DFT results

amorphous SiO2 surface bearing 4.1 OH groups per nm², reaction O-H* + MoF6 → O-MoF5* + HF at a full inhibitor layer of butylphosphonic acid (bound by BuPO3H2 + OH* → PC4H10O3* + H2O; 3.4 per nm²), less one molecule per cell,, 1.45 nm² supercell by r2SCAN+rVV10 (remark: not checked against measurements; an unconfirmed saddle; one patch of a glass that a learned potential made; the slab has a lower form) → saddle-point energy relative to the isolated reactants 0.32 eV, transition-state energy relative to the adsorbed state 1.41 eV
dissociation of gaseous MoCl2⁺ into MoCl and Cl⁺ by ωB97M-V//ωB97X-D3(BJ) (remark: not checked against measurements) → fragmentation energy at 0 K 8.23 eV
Ge(100)-(2×1), with one H on each dimer atom, band of the skeletal bend at Mo bonded to Cl, Ge and two O (one mode per cell) at the reacting site after the step Ge-H* + MoO2Cl2 → Ge-MoO2Cl* + HCl, 1.3 nm² cell by PBEsol (remark: the product may have lower forms) → harmonic frequency 324 cm^-1
unsupported 5-cation-layer ZrO2 (101) slab cleaved from the tetragonal P42/nmc phase, hkl for a 3.6 × 3.6 × 5.2 Å cell, adsorbate-free, in-plane cell optimized, areas quoted as cleaved by r2SCAN+rVV10 (remark: not checked against measurements) → γ_surf (mean of both faces) 1.32 J/m², total energy relative to the bulk m-phase (P21/c) 434.9 meV per cation, total energy of the corresponding bulk phase relative to the bulk m-phase (P21/c) 60.9 meV per cation, magnitude of the vacuum-level offset between the two faces 0.00 eV
surface reaction MoF3(a) → MoF2(a) + F(a) on the Si termination of hexagonal MoSi2(10-11) by harmonic transition-state theory on RPBE//rev-vdW-DF2 (remark: the saddle has no imaginary mode on a rigid slab; the barrier may be too low, as DFT didn't follow the whole path; the barrier may be far too high, as the path may not begin at the reactant's lowest pose; the path may not begin at the reactant's pose) → log10 k_b (s⁻¹ per site, unit coverages) at 300 °C 3.1
bixbyite diindium trioxide (space group Ia-3, cubic), S_{O}, total magnetization (μB): 0 for q = +4, 1 for q = +3, metastable minimum for q = +4 by DD-r2SCAN (remark: the same atoms are lower as another defect; one charge is never the lowest (negative U); from an extrapolated curve; such values missed their lab check) → Franck–Condon shift d_FC in charge state +4, from the geometry of charge state +3 2.14 eV, Franck–Condon shift d_FC in charge state +3, from the geometry of charge state +4 3.20 eV
amorphous HfO2 surface bearing 6.7 OH groups per nm², reaction O-H* + Hf(NMe2)4 → O-Hf(NMe2)3* + HNMe2 (Hf(NMe2)4 = tetrakis(dimethylamido)hafnium) at a full inhibitor layer of butanethiol (bound by BuSH + OH* → C4H9S* + H2O; 3.3 per nm²), 1.19 nm² supercell by ωB97M-V//r2SCAN+rVV10 (remark: not checked against measurements; one patch of a glass that a learned potential made) → reaction energy to the adsorbed products, relative to the separated reactants -1.11 eV, overall energy change of reaction from isolated reactants to isolated products -1.32 eV
BCl3 adsorbed on the hydrogen-terminated Si0.5Ge0.5(100) surface with a (2×1) dimer reconstruction and a single H on each dimer atom, adsorbed as the whole molecule, 0.82 per square nanometre by RPA+rSE@PBEsol//r2SCAN+rVV10 (remark: not checked against measurements; one random arrangement of the alloy) → E_ads (negative for stable adsorption) -0.30 eV
dissociative ionization of gaseous Te(SiH3)2 to Te(SiH3)⁺ + SiH3 + 2e⁻ by electron impact by PBE0-D3(BJ)//ωB97X-D3(BJ) (remark: not checked against measurements) → reaction threshold energy from thermochemistry at 0 K 11.19 eV
gas-phase formation of TiHBr3 and SiHBrCl2 from TiBr4 and SiH2Cl2 via ligand exchange by r2SCAN-D4//ωB97X-D3(BJ) (remark: not checked against measurements) → enthalpy change of the reaction at 298 K 99.4 kJ mol⁻¹
single manganese atom on free-standing graphene with a V2(555-777) defect by r2SCAN+rVV10 (remark: not checked against measurements; a lower path may be missing; assumes that the spin changes freely) → out-of-plane migration barrier through the layer from the landing site 3.21 eV
[PtCl3(OH)(H2O)2](aq), six-coordinate octahedral, total spin 0 by ωB97M-V/SMD//B3LYP-D4 with no outer waters → IAO charge on Pt 1.43 e, IAO atomic charge averaged over the Cl ligands -0.47 e, mean IAO fragment charge per aquo ligand 0.21 e, IAO partial charge of the OH ligand -0.44 e, IAO charge on the most positive H 0.452 e